Simulation summary

WC predicts that MnCdTe2 (R3m) (pressure: 2 GPa) (remark: not the ground state) has a total magnetic moment per atom of 1.25 Bohr magnetons per atom. DFT (LDA) predicts that HgZn3S2Se2 (P3m1) has a wavenumber of the lowest-lying optical phonon at the Brillouin zone centre (negative if imaginary) of 29.87 cm^-1. DFT (PBEsol) predicts that RuRh3Co2 (C2/m) ((001)-plane biaxial strain: -1.2%) has a lattice parameter a of 4.485 angstrom, a cell parameter along the b axis of 7.739 angstrom, a lattice parameter c of 4.493 angstrom, a ρ_calc of 11.90 g/cm³, a mean nearest-neighbour distance of 2.548 angstrom and a shortest Ru–neighbor distance in the first coordination shell of 2.558 angstrom. DFT (PBE) gives RuTiO4 (Cmmm) a total magnetic moment per atom of 0.22 Bohr magnetons per atom.